Sr2InF7 (P21/c), electrons by r²SCAN + spin-orbit coupling -> highest power factor over relaxation time (300 K) 3.1 ×10¹⁰ W/(m K² s), highest power factor over relaxation time (600 K) 9.0 ×10¹⁰ W/(m K² s), highest power factor over relaxation time (900 K) 16 ×10¹⁰ W/(m K² s)
Pb2HgO2Cl2 (C2/m), evaluated at temperature T = 300 K by r²SCAN+rVV10 -> frequency below which heat is carried (50%) 36 cm-1, frequency below which heat is carried (90%) 282 cm-1